Calculated properties

GeTi3O8 in P312, -4.5% [0001] uniaxial strain, lateral dimensions fixed; PBEsol; mean electron effective mass 1.75 m_e
PrNi2Cu4Tl6 in Cmm2; PBE; formation energy 0.11 eV/atom
LuHf2Zr in Pmm2; r2SCAN; bulk modulus 89 GPa
willemite-II Si3N4; rSCAN (remark: doubtful: it includes the strain energy of another functional's geometry); energy relative to the P31c structure 97.02 meV/atom
cinnabar-type HgSe; PBEsol; elastic Debye temperature 145.1 K; vs experimental value: HgSe (sphalerite, F-43m): Debye temperature 153 K (0 K)
Mg3Zn5S7Se in P3m1, +1% biaxial strain in the (11-20) plane; PBEsol; computed smallest direct gap 1.557 eV
AgIn in R-3m, under biaxial strain of +3% in the (0001) plane, other dimensions fixed; PBEsol; density of states within about 0.2 eV of the Fermi level 0.365 states/eV per atom; mean Fermi velocity 11.72 10⁵ m/s; mean in-plane stress, positive in tension 3.783 GPa
Mg8SnSiGe2 in I4/mmm; PET-OMat-S (machine-learned potential); elastic constant C44 33.74 GPa